Calculated properties

We ran SOGGA on BeMn3Se4 in R3m, rhombohedral (remark: not the ground state; doubtful: it includes the strain energy of another functional's geometry) and found that its ΔHf is -0.21 eV atom⁻¹. When InLuScZn in I4/mmm, tetragonal (under biaxial strain of -1.5% in the (110) plane) is calculated with r2SCAN+SOC, the DOS within ~0.2 eV of EF is 0.619 states/eV per atom, the strain energy is 2.587 meV atom⁻¹ and the mean biaxial stress (tension positive) is -1.345 GPa.